First-principles data

r2SCAN+rVV10 gives white tin (tin) a ΔHf of 0.07 eV/atom. When Sn (grey tin, Fd-3m) is measured, the formation enthalpy is -2.09 kJ/mol, or -0.0217 eV/atom (298 K, relative to white tin).